Simulation summary

1. BaY (Cmmm, no. 65): WC formation energy 0.24 eV per atom
2. TaAlSn (Imma, no. 74): PBEsol formation energy 0.07 eV per atom
3. HfSnS₂ (R3̄m, no. 166): r²SCAN formation energy -1.23 eV per atom
4. CaZnAgIn (F4̄3m, no. 216): PET-OMAD-S (machine-learned potential) formation energy -0.29 eV per atom
5. K₂AcYSe₄ (P2/m, no. 10): PBEsol formation energy -1.76 eV per atom
6. Ca₆Mg₂O (Fm3̄m, no. 225): HSE06 (remark: doubtful: it includes the strain energy of another functional's geometry) formation energy -0.64 eV per atom
7. CoPt₂Cu (P4/mmm, no. 123): SCAN (remark: doubtful: it includes the strain energy of another functional's geometry) formation energy -0.24 eV per atom
8. Pt2In2Sn (P-3m1): GAM formation energy -0.37 eV per atom
9. Li₃Lu₂ScTe₆ (P3̄1m, no. 162): AM05 formation energy -1.23 eV per atom
10. ordered In₀.₅Ga₀.₅Bi (P3m1, no. 156): PBEsol formation energy 0.07 eV per atom
11. ordered InTeBr₀.₅I₀.₅ (Cm, no. 8): SCAN+rVV10 formation energy -0.63 eV per atom
12. SnHg₂Zn₂Te₅ (R3m, no. 160): PET-MAD-S 1.6 (machine-learned potential) formation energy -0.30 eV per atom
13. YNiSi (P4/nmm, no. 129): r²SCAN formation energy -0.82 eV per atom
14. Hf2WCu (P4/mmm): r²SCAN formation energy -0.03 eV per atom
15. Sr₂CdI₆ (C2/m, no. 12): r²SCAN+rVV10 formation energy -1.77 eV per atom
16. Hf₅Ag (P4/mmm, no. 123): MACE-MPA-0 (machine-learned potential) formation energy -0.01 eV per atom
17. Rb₂PbCl₆ (rubidium hexachloroplumbate(IV)) (Fm3̄m, no. 225): PET-MAD-S 1.6 (machine-learned potential) formation energy -1.58 eV per atom; vs experimental value: formation enthalpy = -1293 kJ/mol (single crystal, 298 K)
18. Zr₂TaB₆ (P6/mmm, no. 191): r²SCAN formation energy -0.95 eV per atom
19. Pd₃Se₂ (R32, no. 155): LAK (remark: doubtful: it includes the strain energy of another functional's geometry) formation energy -0.27 eV per atom
20. MgScPtCu (F4̄3m, no. 216): r²SCAN formation energy -0.72 eV per atom
21. NbNiAg (P6₃/mmc, no. 194): MACE-MPA-0 (machine-learned potential) formation energy 0.12 eV per atom
22. SbPO₄ (antimony orthophosphate) (Cmcm, no. 63): LDA formation energy -2.21 eV per atom
23. Zn3GaAlS6 (R3m): MACE-MPA-0 (machine-learned potential) formation energy -0.78 eV per atom
24. ordered In₀.₆Ga₀.₄As₀.₄Sb₀.₆ (R3m, no. 160): r²SCAN formation energy -0.28 eV per atom